Computed values

Cl/Si(100)-(2×1) (1 ML, one Cl per dimer atom), C atom (in C2HF3O2; bonded to 2 O and C, and to Si of the surface) of reacted CF3COOH (inserted into a surface Si-Si bond), θ = 0.85 nm⁻² by r2SCAN+rVV10 (remark: other products may be lower) => shortest bond length C-O 1.39 Å, longest bond length C-O 1.42 Å, bond length C-C 1.53 Å, bond length C-Si (to the surface) 1.93 Å, height above the adsorbate-free surface's top heavy atom -0.5 Å
amorphous HfO2 with 6.7 OH groups/nm², C atom (bonded to 2 O and C, and to O of the surface) of intact adsorbed CF3COOH, θ = 0.84 nm⁻² by r2SCAN+rVV10 (remark: one small patch, and a learned potential made the glass; at best metastable, as a reacted form is lower; a bond of the surface opens) => shortest bond length C-O 1.31 Å, longest bond length C-O 1.53 Å, bond length C-C 1.54 Å, bond length C-O (to the surface) 1.37 Å, height above the adsorbate-free surface's top heavy atom -0.7 Å
dried amorphous SiO2 surface with strained, exposed Si and a free OH density of 1.4 nm⁻², C atom (bonded to 2 O and C) of intact adsorbed tBuCOOH, θ = 0.69 nm⁻² by r2SCAN+rVV10 (remark: one small patch, and a learned potential made the glass; the surface is metastable, as it has a lower form; at best metastable, as a reacted form is lower) => shortest bond length C-O 1.27 Å, longest bond length C-O 1.28 Å, bond length C-C 1.50 Å, height above the adsorbate-free surface's top heavy atom 0.4 Å